Computed values

r2SCAN+SOC run on Zr2Ir6B (P4/mmm) finished: density of states within about 0.4 eV of the Fermi level = 0.382 states/eV per atom
r²SCAN run on Ru₂AlSi (P4/mmm, no. 123) finished: density of states within about 0.2 eV of the Fermi level = 0.412 states/eV per atom, mean Fermi velocity = 5.838 10⁵ m/s
TM run on Fr₂Se, (110)-oriented slab, approximately 15 Å thick, with Cs on the outermost Fr sites finished: ionization energy = 3.1 eV
GGA-PBEsol run on Y3Ge5 (P-62c), Lu substituting for Y, 1 in 12 finished: density of states within about 0.4 eV of the Fermi level = 0.307 states/eV per atom
HISS run on ZrCu₃(0001) surface (P6₃/mmc, no. 194), 8.4 Å thick layer finished: density of states within about 0.2 eV of the Fermi level = 0.605 states/eV per atom
GGA-PBEsol run on HfRuFeGa (F-43m) finished: density of states within about 0.2 eV of the Fermi level = 0.992 states/eV per atom, mean Fermi velocity = 2.266 10⁵ m/s, spin polarisation near the Fermi level = -71.94 %, shear modulus (Hill average) = 85.32 GPa, Young's modulus (Hill average) = 224.3 GPa, elastic constant C11 = 296.3 GPa
optB88-vdW run on TlCuS (P4/nmm, no. 129), substitutional Pd on the Cu site (Pd_Cu), 1-in-8 replacement (remark: doubtful: it includes the strain energy of another functional's geometry) finished: substitution energy = 0.2 eV
r2SCAN+D3(BJ) run on YSb₄Te₇ (P3̄m1, no. 164), neutral H interstitial (Hᵢ), relative to the pure elements, supercell of 36 atoms finished: formation energy = 0.0 eV
r2SCAN+rVV10 run on CoPt₂Ni₂Si₄(112̄0) surface (P3m1, no. 156), 3.9 Å thick layer finished: density of states within about 0.2 eV of the Fermi level = 0.729 states/eV per atom
GGA-PBEsol run on NbRu₄CuAl₄ (Amm2, no. 38) finished: density of states within about 0.2 eV of the Fermi level = 0.366 states/eV per atom, shear modulus (Hill average) = 100.8 GPa, Young's modulus (Hill average) = 260.2 GPa, Poisson's ratio (Hill average) = 0.291, longitudinal speed of sound in a polycrystal = 6.475 km/s, transverse speed of sound in a polycrystal = 3.515 km/s
GGA-PBEsol run on PdGa3 (Cmcm), (100) surface, 5.1 Å film finished: work function = 4.3 eV
HSE run on barite (BaSO₄), (001)-oriented surface, 3.6 Å thick layer finished: computed smallest direct gap = 5.905 eV
AM05 run on Ti4C3O (R-3m), neutral Ti vacancy (next to 3 C and 3 O), 32-atom cell finished: density of states within about 0.4 eV of the Fermi level = 0.221 states/eV per atom
HSE run on YGaGe(112̄0) surface (P3m1, no. 156), 8.2 Å thick layer finished: work function = 4.2 eV
GGA-PBEsol run on ZrNiCuAl (F4̄3m, no. 216), substitutional Ga on the Al site (Ga_Al), 1-in-8 replacement finished: substitution energy = 0.2 eV
GGA-PBEsol run on Ca₂HfIr₃(101̄0) surface (P6₃/mmc, no. 194), 14.7 Å thick layer finished: surface energy = 1.5 J/m²
vdW-DF-cx run on C2N2H5Cl (Cmc21), sheet, 1 layer (remark: doubtful) finished: electron affinity = 2.5 eV
HSE12s run on YbRhIn₅ (P4/mmm, no. 123) (remark: doubtful) finished: density of states within about 0.4 eV of the Fermi level = 0.329 states/eV per atom
vdW-DF-C09 run on SbH₄I (P4/nmm, no. 129) finished: formation energy = 0.0 eV per atom
GGA-PBEsol run on α-Ta₅Si₃, substitutional Fe on the Ta site (Fe_Ta) (site 3 of 3), 10% Fe substitution finished: density of states within about 0.4 eV of the Fermi level = 0.460 states/eV per atom, spin polarisation near the Fermi level = -8.57 %, net spin moment of the cell = 2.408 μB, largest spin moment on one atom = 2.160 μB
r²SCAN run on LaCu₂(100) surface (I4₁/amd, no. 141), 11.9 Å thick layer finished: work function = 3.2 eV
HSE run on β-SrCN2 (R-3m), (11-20) surface, 7.9 Å film finished: computed band gap = 3.5 eV
LDA run on In₄Bi₃Sb (I4mm, no. 107) finished: density of states within about 0.4 eV of the Fermi level = 0.341 states/eV per atom
GGA-PBEsol run on pyrite-type SiN₂(001) surface, 8.9 Å thick layer finished: electron affinity = 2.6 eV
r²SCAN run on MgCdI4 (P2/m) finished: electron effective mass = 0.42 electron masses
GGA-PBEsol run on Y2HfN3 (P-3m1), neutral Y-on-Hf antisite, 24-atom cell finished: density of states within about 0.4 eV of the Fermi level = 0.149 states/eV per atom
r²SCAN run on CsLiZrF₆ (P312, no. 149) finished: lattice constant a = 5.431 Å, lattice constant c = 6.488 Å
HSE run on Au₅Cu₄, (001)-oriented slab, approximately 7 Å thick, with Zn on the outermost Au sites finished: computed band gap = 0.0 eV
HSE12s run on CsYSnCl6 (P312), (11-20) surface, 3.6 Å film finished: electron affinity = 3.1 eV
r²SCAN run on WCrO₄ (Cmmm, no. 65), substitutional Mo on the W site (Mo_W), 1-in-4 replacement (remark: not the ground state; doubtful: the cells may differ in a second way, such as a distortion that only some of them made, so their differences needn't come from the stated change) finished: substitution energy = 0.0 eV
vdW-DF-cx run on Rh₇Pd (Fm3̄m, no. 225), substitutional Au on the Pd site (Au_Pd), 1-in-4 replacement (remark: doubtful: it includes the strain energy of another functional's geometry) finished: substitution energy = 0.5 eV
HSE run on Ta3Nb2TiC6 (P-1), B substituting for C (next to 2 Nb, 3 Ta and 1 Ti), 1 in 12 finished: density of states within about 0.4 eV of the Fermi level = 0.276 states/eV per atom